compound; space group; case; functional; remark; result
GaAs; -; Au replacing Ga (Au_Ga), overall spin moment 1 μB when the defect charge is -1, 0 μB when it is -2; DD-r2SCAN + one-dimensional multiphonon theory with HSE06 coupling; "other routes probably dominate; such values missed their lab check badly, and real capture can be far faster"; direct multiphonon capture cross-section at 300 K (electron capture at charge -1) 2e-22 cm²
α-Al2O3; -; W replacing Al (W_Al), overall spin moment 1 μB when the defect charge is -2, 0 μB when it is -3; r2SCAN + one-dimensional multiphonon theory with HSE06 coupling; "one charge is never the lowest (negative U); one vibration describes it poorly; a lower state was found; depends on where the coupling is taken; such values missed their lab check badly, and real capture can be far faster"; direct multiphonon capture cross-section at 300 K (electron capture at charge -2) 1.3e-24 cm²
4H-SiC; P63mc; complex of P replacing Si and a C vacancy defect (P_Si–v_C), quasi-cubic (k) C and Si sites, total magnetic moment 0 μ_B for q = +1 and 1 μ_B for q = 0, metastable configuration for q = +1; r2SCAN + one-dimensional multiphonon theory with HSE06 coupling; "the carrier changes its orbital on the way; other routes probably dominate; such values missed their lab check badly, and real capture can be far faster"; direct multiphonon capture cross-section at 300 K (hole capture at charge 0) 7.4e-21 cm²
diamond cubic Si; Fd-3m; C on Si's site next to Sb on Si's site, net spin 1 μB at charge 0 and 0 μB at charge -1; r2SCAN + one-dimensional multiphonon theory with HSE06 coupling; "one charge would lose its carrier to a band; from an extrapolated curve; other routes probably dominate; such values missed their lab check badly, and real capture can be far faster"; direct multiphonon capture cross-section at 300 K (hole capture at charge -1) 9.3e-22 cm²
rutile TiO2; P42/mnm; Fe on Ti's site, net spin 5 μB at charge -1 and 4 μB at charge -2; HSE06 + one-dimensional multiphonon theory; "the carrier changes its orbital on the way; depends on the cell's size; from an extrapolated curve; such values missed their lab check badly, and real capture can be far faster"; "direct multiphonon capture cross-section at 300 K (electron capture at charge -1) 8.4e-15 cm²; direct multiphonon capture cross-section at 150 K (electron capture at charge -1) 1.3e-14 cm²; direct multiphonon capture cross-section at 450 K (electron capture at charge -1) 6.2e-15 cm²; direct multiphonon capture coefficient at 300 K (electron capture at charge -1) 1e-07 cm³/s; activation energy of the capture cross-section near 300 K (electron capture at charge -1) -0.02 eV"
monoclinic HfO2; P21/c; C on O's site next to La on Hf's site, on the O site with 3 Hf neighbours at a mean 2.08 Å, net spin 1 μB at charge +2 and 2 μB at charge +1, in a metastable form at charge +1; r2SCAN + one-dimensional multiphonon theory with HSE06 coupling; "it has rearranged away from the named sites; one charge is never the lowest (negative U); a lower electronic state was found; from an extrapolated curve; other routes probably dominate; such values missed their lab check badly, and real capture can be far faster"; direct multiphonon capture cross-section at 300 K (electron capture at charge +2) 2.2e-14 cm²
CdTe; -; Pb replacing Cd (Pb_Cd), overall spin moment 1 μB when the defect charge is +1, 0 μB when it is 0; r2SCAN + one-dimensional multiphonon theory with HSE06 coupling; "other routes probably dominate; such values missed their lab check badly, and real capture can be far faster"; direct multiphonon capture cross-section at 300 K (electron capture at charge +1) 2.4e-21 cm²
bixbyite In2O3; Ia-3; C on O's site next to interstitial H, net spin 1 μB at charge +2 and 0 μB at charge +1; r2SCAN + one-dimensional multiphonon theory with HSE06 coupling; "it has rearranged away from the named sites; one charge is never the lowest (negative U); the host also self-traps holes; the repulsion is overstated; such values missed their lab check badly, and real capture can be far faster"; direct multiphonon capture cross-section at 300 K (hole capture at charge +1) 5.4e-23 cm²